First-principles data

MgAu2Al (space group P4/mmm) / DFT-PBEsol / elastic constant C13 106.0 GPa / elastic constant C33 130.8 GPa / elastic constant C44 51.93 GPa / Poisson's ratio (Hill average) 0.374 / longitudinal speed of sound in a polycrystal 3.758 km/s / transverse speed of sound in a polycrystal 1.685 km/s
Ta5WN6 (tantalum tungsten nitride) (space group P-6, No. 174) / PET-OMAD-S (machine-learned potential) / shear modulus (Hill average) 174.7 GPa / Young's modulus (Hill average) 440.8 GPa / elastic constant C11 496.4 GPa / elastic constant C12 230.0 GPa / elastic constant C13 168.4 GPa / elastic constant C33 651.8 GPa
AgLi2PS4 (space group I-42m, No. 121), +2.25% shear strain between [100] and [001] / PET-OMat-S (machine-learned potential) / energy relative to the unstrained cell 0.584 meV/atom / shear stress 0.403 GPa
ZrGe2N4 (space group R3m, No. 160) / PET-OMAD-S+D3(BJ) (machine-learned potential) / lowest optical phonon at the zone centre (negative if imaginary) 104.0 cm⁻¹ / mean lattice thermal conductivity at 300 K 5.732 W/(m K) / lattice thermal conductivity across the c axis at 300 K 4.938 W/(m K) / lattice thermal conductivity along the c axis at 300 K 7.320 W/(m K) / mean lattice thermal conductivity at 300 K with a single isotope of each element 5.808 W/(m K)